Within r²SCAN+rVV10, two layers of pseudomorphic W on Mo(110) (remark: the added element's arrangement is assumed) is found to have an ε_d − E_F of surface-layer W of -0.01 eV.
W(110) under 3% of biaxial tension was studied in r²SCAN+rVV10, where its ε_d − E_F of surface-layer W equals 0.07 eV.